Compound & Case & Theory & Remark & Electron-impact ionization rate coefficient (Maxwellian electrons, kT = 2 eV) [m³/s] & Electron-impact ionization rate coefficient (Maxwellian electrons, kT = 3 eV) [m³/s] & Electron-impact ionization rate coefficient (Maxwellian electrons, kT = 5 eV) [m³/s] & Electron-impact ionization rate coefficient (Maxwellian electrons, kT = 10 eV) [m³/s] \\
\hline
gaseous CoCp(SMe2) & name: (cyclopentadienyl)(dimethyl sulfide)cobalt & binary-encounter-Bethe (BEB) theory on Hartree-Fock orbitals with an ωB97M-V threshold & not checked against measurements & 1.5e-15 & 7.6e-15 & 3.7e-14 & 1.7e-13 \\